Simulation summary

CsVS2 (C2/c); r²SCAN; mean distance from the S site to its 2 nearest neighbours: 2.288 Å